DFT results

NMe3 adsorbed on amorphous HfO2 with 6.7 OH per nm², adsorbed as the whole molecule, 0.84 per square nanometre; r²SCAN+rVV10 (remark: one small patch, and a learned potential made the glass); shortest bond from adsorbate N to surface Hf: 2.56 angstrom; largest change in C-N bond length on adsorption: 0.025 angstrom